Calculated properties

PBE predicts that As substituting for Ge (site 1 of 3) in PbSi4Ge5 (I-4m2) (1 in 25) has a density of states within about 0.4 eV of the Fermi level of 0.150 states/eV per atom. PBE predicts that InMo (Pm-3m) has a density of states within about 0.4 eV of the Fermi level of 1.191 states/eV per atom, a Drude plasma energy (mean over directions) of 6.027 eV, a resistivity times mean free path, ρλ (mean over directions) of 7.313 10⁻¹⁶ Ω m² and an energy of mixing from Mo and In in the Im-3m structure of 599.8 meV/atom. LDA predicts that Sn substituting for Hf in HfZrTiN3 (P3m1) (1 in 4) has a density of states within about 0.4 eV of the Fermi level of 0.358 states/eV per atom. r2SCAN gives Ti8CN7 (Cmmm) a density of states within about 0.4 eV of the Fermi level of 0.384 states/eV per atom. PBEsol gives the neutral Zr vacancy in Hf3ZrMoWN6 (R3) (48-atom supercell) a density of states within about 0.4 eV of the Fermi level of 0.403 states/eV per atom. vdW-DF2 predicts that BaHg (Pm-3m) has a density of states within about 0.4 eV of the Fermi level of 0.692 states/eV per atom. optB88-vdW gives the neutral Y vacancy in YB6 (Pm-3m) (28-atom supercell) a density of states within about 0.4 eV of the Fermi level of 0.063 states/eV per atom. LAK gives a neutral Pt interstitial in PtCuAl3 (P-3m1) (30-atom cell) a density of states within about 0.4 eV of the Fermi level of 0.193 states/eV per atom. r²SCAN+D3(BJ)+SOC gives neutral antisite Nb on the Hf sublattice in HfTaNbC3 (Imm2) (30-atom supercell) a density of states within about 0.4 eV of the Fermi level of 0.287 states/eV per atom. PBE gives L12 TiPd3 a density of states within about 0.4 eV of the Fermi level of 0.369 states/eV per atom. PBEsol gives In substituting for Pd (next to 4 Li, 1 Mg, 3 Mn and 6 Pd) in Li2MgMnPd4 (R-3m) (6.25% In) a density of states within about 0.4 eV of the Fermi level of 0.334 states/eV per atom, a spin polarisation near the Fermi level of -11.59 %, a net spin moment of the cell of 17.51 μB and a largest spin moment on one atom of 3.849 μB. PBEsol predicts that YTi2Ga4 (I4/mmm) has a density of states within about 0.4 eV of the Fermi level of 0.807 states/eV per atom. optB88-vdW gives LiZnSb (Pmmn) (at a (100) biaxial strain of +0.5%) a density of states within about 0.4 eV of the Fermi level of 0.105 states/eV per atom. PBE gives K2WCl6 (Fm-3m) (remark: doubtful) a density of states within about 0.4 eV of the Fermi level of 0.775 states/eV per atom. RPBE predicts that a neutral Ba vacancy in BaCuP (P63/mmc) (24-atom cell) (remark: doubtful: the average over energy may be far from the value at the Fermi level itself, and can even change the other way) has a density of states within about 0.4 eV of the Fermi level of 0.258 states/eV per atom. PBEsol gives a neutral H interstitial defect in B1 YSe (32-atom supercell) a density of states within about 0.4 eV of the Fermi level of 0.479 states/eV per atom. PBE gives WN(10-10) surface (P6_3mc) (7.6-Å-thick slab) a density of states within about 0.4 eV of the Fermi level of 0.593 states/eV per atom. PBE predicts that a neutral Ge-on-Sn antisite in Ge2Sn (P-3m1) (24-atom cell) has a density of states within about 0.4 eV of the Fermi level of 0.155 states/eV per atom. PBEsol gives a neutral Al interstitial in Ta6AlSiC4 (P-6m2) (48-atom cell) a density of states within about 0.4 eV of the Fermi level of 0.383 states/eV per atom. LDA gives MoSTe (P3m1) a density of states within about 0.4 eV of the Fermi level of 0.120 states/eV per atom. PBE gives O substituting for N in HfMoCN (P3m1) (1 in 9) a density of states within about 0.4 eV of the Fermi level of 0.368 states/eV per atom. WC predicts that ordered Ge0.125Si0.875 (R3) has a density of states within about 0.4 eV of the Fermi level of 0.144 states/eV per atom. SCAN gives Al at the Hg position in potarite (PdHg) (on 1 of 16 sublattice sites) a density of states within about 0.4 eV of the Fermi level of 0.300 states/eV per atom. PBE predicts that MnNiP (Pnma) has a density of states within about 0.4 eV of the Fermi level of 0.582 states/eV per atom, a spin polarisation near the Fermi level of -44.28 % and a largest spin moment on one atom of 2.337 μB. PBEsol predicts that Pb at the In position (next to 3 As and 1 Sb) in In3AsSb2 (P3m1) (8.33% Pb doping) has a density of states within about 0.4 eV of the Fermi level of 0.126 states/eV per atom. PBE+D3(BJ) predicts that a neutral F interstitial defect in HfTe2 (P-3m1) (27-atom supercell) has a density of states within about 0.4 eV of the Fermi level of 0.281 states/eV per atom. r2SCAN gives Co at the Si position (site 6 of 9) in SnGeCSi9 (Cm) (5.56% Co doping) a density of states within about 0.4 eV of the Fermi level of 0.196 states/eV per atom. revPBE predicts that FeCoB (Fmmm) has a density of states within about 0.4 eV of the Fermi level of 0.847 states/eV per atom, a spin polarisation near the Fermi level of -26.92 % and a largest spin moment on one atom of 1.799 μB. PBE gives neutral antisite N on the C sublattice in HfZrCN (R3m) (biaxially strained by +2% in the (0001) plane, cell of 28 atoms) a density of states within about 0.4 eV of the Fermi level of 0.256 states/eV per atom. rSCAN predicts that V5B2Si (I4/mcm) has a density of states within about 0.4 eV of the Fermi level of 0.391 states/eV per atom. LDA predicts that neutral antisite P on the Mo sublattice in NiMoP2 (P6_3/mmc) (32-atom supercell) has a density of states within about 0.4 eV of the Fermi level of 0.385 states/eV per atom. PBE gives TlInBi2 (Pmma) a density of states within about 0.4 eV of the Fermi level of 0.470 states/eV per atom.